compound, symmetry, case, theory, remark, result, measured
GaInN2, R-3m, "(11-20) surface, 7.9 Å film", PET-OMAD-S+D3(BJ) (machine-learned potential), -, γ_surf 2.19 J/m², -
(11-20) Al2O3 surface, #160, 7.5 Å film, r2SCAN meta-GGA, -, calculated lowest direct bandgap 4.112 eV, "bulk Al2O3 (α (sapphire), R-3c): band gap 8.8 eV"
GeSi7, P-42m, "Sb substituting for Ge, under -2.25% of biaxial strain in the (001) plane, 1 in 4", DFT (PBE), doubtful: it includes the strain energy of another functional's geometry, ΔE_sub 1.04 eV, -
(100) rutile VO2 surface, #136, 4.6 Å film, DFT (PBEsol), -, vacuum work function 5.44 eV, VO2 (P21/c): work function 4.81 eV
(100) TiNbSi4 surface, #51, 7.1 Å film, DFT (PBEsol), -, average distance from each atom to its closest neighbor 2.463 angstrom; film thickness (nucleus to nucleus) 5.655 angstrom; shortest interatomic distance d_min 2.361 angstrom, -
Al2NP, P3m1, "neutral P vacancy, 36-atom cell", DFT (PBEsol), -, average outward displacement of the defect's nearest neighbors -0.204 angstrom; largest host-atom relaxation distance 0.324 angstrom, -
InAl2P2As, P3m1, "(11-20) surface, 8.0 Å film", DFT (PBEsol), -, electron affinity 4.25 eV, -
(100) CaPd2As2 surface, #139, 6.4 Å film, DFT (PBEsol), doubtful, vacuum work function 4.07 eV, -
β-Nb2C, -, -, DFT (PBEsol), -, calculated band gap 0.00 eV, "NbC0.5 (alloy, orthorhombic): band gap 0 eV (a metal, no gap)"
ordered Ge1.5Si1.5N4, #5, "Ga(Ge) (site 2 of 2), 1 in 6", TPSS, -, calculated largest eigenvalue gap in the neighborhood of the Fermi level 3.225 eV; calculated HOMO-LUMO energy gap ΔEHL 0.000 eV, -
ordered Cd0.5Zn0.5S, #156, -, PET-OMat-S (machine-learned potential), -, E_form -0.70 eV per atom, -
BaScO2I, C2/c, "S substituting for I, 1 in 6", DFT (PBEsol), -, ΔE_sub 2.58 eV, -